Calculated properties

formula	symmetry	case	theory	remark	magnetocrystalline anisotropy (positive for an easy axis) [meV/atom]	magnetocrystalline anisotropy per volume (positive for an easy axis) [MJ/m³]
Co₂PtPd	P4/mmm	-1% strain applied along the [001] axis	DFT-PBEsol	doubtful	0.291	3.661